Calculations on K2SnSeTe (P21/m) with HSE06 yield an enthalpy of formation of -0.91 eV per atom.